| formula | space group | method | result |
|---|---|---|---|
| NiRh<sub>2</sub>Pt<sub>9</sub> | P4/mmm | r2SCAN | orbital-resolved DOS at E<sub>F</sub> for Ni 3d (eV⁻¹ per Ni atom) 1.45; orbital-resolved DOS at E<sub>F</sub> for Rh 4d (eV⁻¹ per Rh atom) 1.50; orbital-resolved DOS at E<sub>F</sub> for Pt 5d (eV⁻¹ per Pt atom) 1.00 |
| FePd<sub>5</sub> | P-62m | r2SCAN | orbital-resolved DOS at E<sub>F</sub> for Fe 3d (eV⁻¹ per Fe atom) 0.46; orbital-resolved DOS at E<sub>F</sub> for Pd 4d (eV⁻¹ per Pd atom) 0.54 |